Calculated properties

β-tetraphosphorus pentasulfide, applied [100]–[010] shear of +1.8%
functional: rev-vdW-DF2
remark: doubtful
electron effective mass: 0.85 electron masses

Pb4ZnSnTe6 (P-3m1)
functional: MACE-MPA-0 (machine-learned potential)
remark: doubtful: the cell is unstable against strain in DFT
elastic constant C11: 34.52 GPa
elastic constant C12: 50.83 GPa
elastic constant C13: 31.05 GPa
elastic constant C33: 61.90 GPa
elastic constant C44: 9.78 GPa

W2Mo2S5Se3 (Pm), uniaxial strain ε = -2.4% along [100]
functional: PBE+D3(BJ)
lattice constant a: 5.401 Å
lattice constant b: 3.217 Å
lattice constant c: 12.48 Å
density: 7.327 g/cm³
mean distance to the nearest neighbour: 2.416 Å
shortest distance from Mo to its first shell of neighbours: 2.383 Å

trisodium antimonate (P-43n), (111) plane strained biaxially by +1%
functional: HSE06@PBE
calculated smallest direct gap: 4.077 eV

ordered ZnS0.5Se0.5 (P3m1), (0001) plane strained biaxially by +1.5%
functional: PBEsol
static dielectric constant: 10.0

anhydrous magnesium chloride (P42/mnm)
functional: PBE
density: 2.345 g/cm³
mean distance to the nearest neighbour: 2.499 Å
lattice constant a: 6.012 Å
lattice constant c: 3.730 Å
mean distance from the Cl site to its 3 nearest neighbours: 2.529 Å
lab value: MgCl2 (R-3m): density 2.316 g/cm³ (293 K)

spherocobaltite (cobaltous carbonate)
functional: PBEsol
magnetic moment: 0.60 μB per atom

zinc tin nitride (F-43m)
functional: PET-OMAD-S (machine-learned potential)
formation energy: 0.03 eV per atom